Computed values

## LaMg₄Pd in Cmcm, spin-orbit: if heavy
r2SCAN results
minimum over directions of the phonon-limited resistivity ρ at room temperature (r2SCAN, with SOC correction if any): 27.83 μΩ-cm
resistivity anisotropy ρ_max/ρ_min (r2SCAN, with any spin-orbit correction): 2.10
electrical resistivity due to phonon scattering at 77 K in the Ziman approximation, using r2SCAN with any correction for spin-orbit interaction: 8.12 μΩ-cm
d ln ρe-ph/dT at room temperature (r2SCAN, SOC-corrected where applicable): 0.350 % per K
Drude relaxation time at room temperature (r2SCAN, with any spin-orbit correction): 8.1 fs
unscreened plasma frequency (r2SCAN, spin-orbit corrected where applicable): 3.81 eV